Simulation summary

Compound & Symmetry & Case & Method & Remark & Result \\
\hline
hexagonal hafnium (Hf) & P6₃/mmc & nickel in an interstitial position (Niᵢ) & optB86b-vdW on r2SCAN geometries & not checked against measurements & solution energy (against bulk Ni) 1.18 eV \\
Zn atom inserted into amorphous Ta₃N₅ & - & charge state q = +2, electron chemical potential at midgap, average over the cells' most stable sites & r2SCAN+rVV10 on r2SCAN geometries & not checked against measurements; a learned potential made the glass & solution energy (against bulk Zn) -1.76 eV; solution energy (against a free Zn atom) -3.45 eV \\